{"compound": "BeGa2I4", "space_group": "Cm", "method": "r²SCAN+rVV10", "DOS effective mass m_d* of the conduction band [m_e]": 1.1, "300 K effective density of conduction-band states N_C [per cm³]": 3e+19, "energy offset of the second conduction band from the first [eV]": 0.57, "hole mass [m_e]": 0.82, "m_h* (DOS) [m_e]": 0.93, "300 K effective density of valence-band states N_V [per cm³]": 2.2e+19}